Simulation summary

RPBE//rev-vdW-DF2 gives the CH2C(CH2)CHO + O → CH2C(CH2)CO + OH reaction with all species adsorbed on Ru(10-11) (remark: not checked against measurements) a surface reaction energy ΔE, each adsorbate in its own cell of 0.45 eV.